compound & functional & atomic volume [Å3/atom] \\
\hline
half-Heusler ScNiBi & PBEsol & 19.5 \\